First-principles data

| formula | system | theory | result |
|---|---|---|---|
| Hf0.5Zr0.5O2 in the polar orthorhombic Pca2_1 phase | (111) film, in-plane biaxial strain -2%, a single quasi-random Hf16Zr16O64 configuration | r2SCAN+rVV10 | Hf effective coordination number 6.8; mean bond length around Hf 2.119 Å; Zr effective coordination number 6.8; mean bond length around Zr 2.131 Å; O effective coordination number 3.4; mean bond length around O 2.123 Å |
| polar orthorhombic (Pca21) HfO2 | clamped to the polar phase's (101) plane at 0% biaxial strain, in its own lowest orientation | r2SCAN+rVV10 | Hf effective coordination number 6.8; mean bond length around Hf 2.132 Å; O effective coordination number 3.4; mean bond length around O 2.131 Å |